DFT results

- orthorhombic TaW3B4(114) surface (Imm2): DFT-r2SCAN γ_surf 3.04 J m-2
- monoclinic Na2Li2Sr2CaSi2N6 (Cm): HSEsol formation energy per atom -0.92 eV atom⁻¹
- tetragonal Bi2GeTeO8 (I-4): DFT-HSE06 theoretical minimum direct band gap 3.01 eV, theoretical band gap including spin-orbit coupling 2.77 eV
- cubic Sc3Pd4Sn (Im-3m): DFT-r2SCAN B0 127 GPa
- orthorhombic Cu2NiSi(210) surface (Cmce), NM calculation: DFT-r2SCAN γ_surf 1.48 J m-2
- SrCa(O2)(OH)2 (C2/m): DFT-r2SCAN formation energy per atom -2.01 eV atom⁻¹
- IrSiSe3 (R-3), (0001) surface: r²SCAN+rVV10 ionization energy 5.42 eV
- cubic Ir13Ga12Si16 (Pm-3m): DFT-r2SCAN B0 183 GPa
- rhombohedral Sr2Pt6Si(20-25) surface (R-3m): DFT-r2SCAN electron work function 4.07 eV
- hexagonal RhIrB2 (P-6m2): DFT-r2SCAN volume per atom 10.3 Å³ per atom
- Li6MgTe4 (P42/nmc): r²SCAN+rVV10, without spin-orbit coupling, averaged at 300 K, over all directions ⟨mh*⟩ 0.98 mₑ
- triclinic Pt3RhSe4I2F2 (P1): rev-vdW-DF2 magnetization M 0.00 μB per atom
- perovskite LaNiO3 (R-3c): DFT-r2SCAN shear modulus of elasticity 80 GPa, Young's modulus E 210 GPa
- monoclinic La23GdCu7MnO48 (Cm): r²SCAN+U shear modulus of elasticity 53 GPa, Young's modulus E 141 GPa
- monoclinic CrPaO5 (P21/c): harmonic phonons (r²SCAN, with PBEsol+U's Born charges) minimum optical phonon frequency at q = 0 (r2SCAN, imaginary given as negative) 51 cm-1, highest Γ-point phonon frequency without LO-TO splitting (r2SCAN) 1065 cm-1, softest cell-doubling zone-boundary phonon in r2SCAN (imaginary frequencies given as negative) 32 cm-1, largest-magnitude imaginary frequency in the r2SCAN phonon spectrum (shown as negative, 0 if none) 0 cm-1, phonon cutoff frequency from r2SCAN 1104 cm-1, ⟨ωph⟩ (r2SCAN) 370 cm-1
- triclinic Ti8Sn15TeO48 (P1): DFT-HSE06 magnetization M 0.00 μB per atom
- tetragonal Ru2TaGe (I4/mmm): DFT-r2SCAN shear modulus of elasticity 90 GPa, Young's modulus E 242 GPa
- Sn3GeTe4 (R3m): DFT-HSE06 theoretical minimum direct band gap 0.33 eV
- trigonal NaW3CN3 (P-3m1): DFT-r2SCAN ρ 12.40 g/cc, energy above the convex hull of competing phases -50 meV/atom, cohesive energy Ec 6.39 eV atom⁻¹, Fermi-level density of states 0.07 per eV per atom
- rhombohedral NaY7Ag2Si6As4(10-14) surface (R3m): DFT-r2SCAN γ_surf 1.01 J m-2
- RhPt6Ge (Fm-3m), (111) surface: DFT-r2SCAN γ_surf 1.56 J m-2
- tetragonal BeCdSn2As4 (I-42m): DFT-HSE06 theoretical minimum direct band gap 0.67 eV
- trigonal Mg3Si4H4Br6 (P-3m1): G0W0 from r²SCAN theoretical minimum direct gap minus fundamental gap from G0W0, excluding exciton binding 0.29 eV
- Sc2Ga4O9 (C2/m): DFT-r2SCAN formation energy per atom -2.67 eV atom⁻¹